Calculated properties

DFT-r2SCAN gives the tetragonal B15Cu16InS32 (101) surface (space group P-4) a surface energy γ of 0.40 J/m². band alignment in G0W0 (on r2SCAN's bands) predicts that the monoclinic O4PbTe (100) surface (space group C2/c) has an E_vac − E_VBM at the G0W0 level of 6.56 eV and an electron affinity χ of the lowest-energy surface from G_0W_0 of 2.75 eV. DFT-r2SCAN predicts that CuMg4Zn4Be6AlTe16 (space group I-4) has an average volume per atom of 27.3 Å^3/atom. DFT-r2SCAN predicts that orthorhombic Si3Zr2 (space group Pmma) has a density of 5.18 g/cm3, an energy relative to competing phases of 3 meV/atom, a cohesive energy of 5.86 eV atom⁻¹ and an electronic DOS g(EF) of 0.23 per eV per atom. DFT-PBEsol predicts that orthorhombic Fe24Ni23Y (space group Fmmm) has a compression modulus of 196 GPa. r2SCAN+rVV10 predicts that monoclinic I6In2Th (space group P2_1/c) has an E_form of -1.01 eV atom⁻¹. DFT-HSE06 gives monoclinic ordered Cu2Cd0.5Zn0.5GeO4 (space group P2) a calculated smallest direct band-gap energy Eg,dir of 2.03 eV and a calculated Eg (with SOC) of 1.87 eV. DFT-r2SCAN predicts that the (10-1) surface of NbV2O6 (space group P21) has a surface energy γ of 1.11 J/m².